Simulation summary

We ran PBE-D3 on CHA zeolite SiO₂ containing 6 –CF₂– linkages and found that its stiffness under even strain is 29.9 GPa, its static permittivity is 3.22 and its density is 1.82 g/cm³.